hexagonal chromium monoarsenide (P6₃/mmc)
functional: r2SCAN
size of the As NMR quadrupolar coupling CQ: 24.3 MHz
position of the highest-frequency peak in the arsenic NQR spectrum: 12.2 MHz

tetragonal Nb₂VFe (P4/mmm)
functional: r2SCAN
mean imaginary dielectric constant ε₂ due to interband transitions at wavelengths of 800 to 2500 nm: 59

monoclinic YMn₂BC (Cm)
functional: r2SCAN
Y-4d N(EF) per eV per Y atom: 0.18
Mn-3d N(EF) per eV per Mn atom: 0.44
B-2p N(EF) per eV per B atom: 0.14
C-2p N(EF) per eV per C atom: 0.10

TlGeAsTe3 (P21/m)
functional: r2SCAN+rVV10
hull distance: 38 meV atom⁻¹
energy of cohesion: 2.93 eV per atom
calculated density: 6.78 g/cm³
formation energy per atom including spin-orbit coupling: -0.080 eV per atom